Computed values

r2SCAN on HSE06 geometries run on 2H-AlN, Hf_Al–V_Al, charge +1, spin 3/2, about Cs symmetry, nucleus: N with 2 Al at 1.84 Å and 1 Hf at 1.96 Å, 3.27 Å from the atom with the most spin (remark: the ground state is unsure; in a test radical the isotropic part was over 25% off the all-electron value) finished: ¹⁴N Fermi contact hyperfine constant = 7.76 MHz, nitrogen-14 anisotropic hyperfine parameter (A∥ − a)/2 = 2.93 MHz